{"formula": "CHOH adsorbed on Ru(0001) precovered with 1.3 dmpd per nm²", "case": "1.59 nm² cell, dmpd: 2,4-dimethylpentadienyl", "xc": "optB88-vdW//rev-vdW-DF2", "remark": "the same calculation in rev-vdW-DF2 missed its lab check on clean surfaces; an adsorbed state may be short-lived; the clean surface's cell may differ in width", "ΔE_ads relative to the clean surface (positive = weaker adsorption) [eV]": 0.17}
{"formula": "N2H4/Mo(321) with 1.8 acac nm⁻² preadsorbed", "case": "1.67 nm² cell, acac: acetylacetonate", "xc": "optB88-vdW//rev-vdW-DF2", "remark": "the same calculation in rev-vdW-DF2 missed its lab check on clean surfaces; the layer has a lower arrangement that the search missed; the clean surface's cell may differ in width", "ΔE_ads relative to the clean surface (positive = weaker adsorption) [eV]": 0.10}